Simulation summary

Crystal & Space group & System & Method & Remark & Result \\
\hline
amorphous InGaZnO4 & - & In atom (bonded to 6 O; 2.60 Å from the defect) at interstitial H (charge +1; as a hydroxyl; nearest metals Ga at 2.5 Å, In at 2.6 Å, In at 2.8 Å, Zn at 2.8 Å and Ga at 2.8 Å) & LAK on r²SCAN geometries & such values missed their lab check, which had only other elements; a learned potential made the glass & quadrupole coupling C_Q of ¹¹⁵In 160 MHz \\
CH2N* → CH2* + N* step on ruthenium/silicon-terminated CsCl-type RuSi(110) & - & - & RPBE//rev-vdW-DF2 & - & activation barrier from the adsorbed reactant 2.15 eV \\
LaRhIn & P-62m & relaxed using the r2SCAN functional & r²SCAN+SOC + Boltzmann transport with a constant relaxation time & the same calculation in r2SCAN missed its lab check on Hall coefficients for a constant mean free path; a component's sign depends on the scattering that is assumed & ordinary weak-field Hall coefficient at 295 K (negative if electron-like) (field along a) -2.54 ×10⁻¹⁰ m³/C; ordinary weak-field Hall coefficient at 295 K (negative if electron-like) (field along c) -3.76 ×10⁻¹⁰ m³/C; ordinary weak-field Hall coefficient at 295 K (negative if electron-like) (averaged over directions) -2.95 ×10⁻¹⁰ m³/C \\
gas-phase reaction AsH2(iPr) → AsH3 + propene & - & - & PBE0-D3(BJ) & - & magnitude of the transition state's imaginary frequency 939 cm-1; C-H distance in the transition state (breaking bond) 1.312 Å; As-C distance in the transition state (breaking bond) 2.790 Å; As-H distance in the transition state (forming bond) 1.831 Å \\
monoclinic HfO2 & P21/c & Nb on Hf's site, charge -1, spin 1, about C1 symmetry, nucleus: O with 3 Hf at 2.13 to 2.21 Å and 1 Nb at 2.22 Å, 2.22 Å from the atom with the most spin & DD-PBE0 on HSE06 geometries & - & isotropic ¹⁷O hyperfine coupling a 1.43 MHz; axial ¹⁷O hyperfine coupling b (A∥ = a + 2b) -1.66 MHz; quadrupole coupling eQVzz/h of ¹⁷O -0.77 MHz; net spin on the atom (in its Voronoi cell) 0.063 electrons \\
interstitial C in the subsurface of Al/Ni-terminated NiAl(110) & - & 1.4 C atoms/nm², lowest-energy site 2.15–4.3 Å below the surface & r²SCAN+rVV10 on rescaled rev-vdW-DF2 geometries & the same calculation in rev-vdW-DF2 missed its lab check on pure metals; a whole plane shifted sideways, so it may depend on the slab's size & absorption energy (C taken from gaseous CH4 minus 2 H2, negative if exothermic) 4.16 eV; energy relative to C on the surface 1.98 eV \\
OH-terminated amorphous SiO2 (4.1 OH nm⁻²) & - & reaction [C4H12NSi]* + Ru(PhEt)(Et-chd) → [C4H12NSi]Ru(PhEt)* + Et-chd (Ru(PhEt)(Et-chd) = (1-ethyl-1,4-cyclohexadiene)(ethylbenzene)ruthenium) at a full inhibitor layer of bis(dimethylamino)dimethylsilane (bound by SiMe2(NMe2)2 + H* → SiC4H12N* + C2H7N; 2.1 per nm²), less one molecule per cell,, supercell area 1.45 nm², p_gas = 10 Pa & transition-state theory on optB88-vdW//r²SCAN+rVV10 & not checked against measurements; a spectator ligand has slipped on or left its metal; from a constrained structure, not a true saddle; one patch of a glass that a learned potential made; the reference layer relaxed to a lower form; the slab has a lower form; the true top may be higher; with estimated vibrations & log10 of the net rate per site in s⁻¹, ignoring competing reactions (150 °C) -31.5; log10 of the net rate per site in s⁻¹, ignoring competing reactions (250 °C) -25.3; log10 of the net rate per site in s⁻¹, ignoring competing reactions (350 °C) -21.6 \\
Rh(CH2CHCHCH2)Cp adsorbed on Rh(111) & - & - & rev-vdW-DF2 & some starts fell apart, so it may be short-lived & zero-point energy change on adsorption -0.08 eV; net Bader charge on the adsorbate 0.07 e; work function change on adsorption (one adsorbate per 1.57 nm²) -1.04 eV; highest harmonic wavenumber of the adsorbate 3112 cm-1 \\
diamond cubic elemental silicon & - & Nb on a lattice site, charge -1, spin 1, about Td symmetry, nucleus: Nb with 4 Si at 2.50 Å, part of the defect and with the most spin & DD-PBE0 on HSE06 geometries & - & net spin on the atom (in its Voronoi cell) 1.301 electrons \\
nitrogen atom occupying an interstitial hole at the (111) twin grain boundary in MnP-type NiSi & - & area per solute atom of 1.14 nm² & RPBE & not checked against measurements; the cut leaves faces that lie above the crystal's plain ones & Rice-Wang change in the work of separation per solute atom (negative if embrittling) (solute at its most stable site on either fracture surface) -1.62 eV \\
Pt(111) surface, no adsorbates or surface termination groups & - & reaction RuO4 → RuO3* + O* (dissociative adsorption), 1.07 nm² supercell & RPBE//r²SCAN+rVV10 & not checked against measurements; its electronic state is in doubt & reaction energy (from the separated reactants to the product) -0.08 eV; reaction energy (from the separated reactants to the product, at the best site found) -0.41 eV \\
hydroxylated α-Al2O3(0001), with 15.3 bridging OH per nm² & - & reaction O-H* + (O)2MoF4* → (O)3MoF3* + HF (later ligand exchange; following O-H* + MoF6 → O-MoF5* + HF and then O-H* + O-MoF5* → (O)2MoF4* + HF; the grafted Mo is bonded to two O and one OH of the surface), 1.37 nm² cell & transition-state theory on RPBE//r²SCAN+rVV10 & r2SCAN+rVV10 missed its lab check on barriers; the products lie above the transition state & log10 of the rate constant of crossing the barrier in s⁻¹ (100 °C) 6.2; log10 of the rate constant of crossing the barrier in s⁻¹ (200 °C) 7.6; log10 of the rate constant of crossing the barrier in s⁻¹ (300 °C) 8.6; log10 of the rate constant of crossing the barrier in s⁻¹ (400 °C) 9.2 \\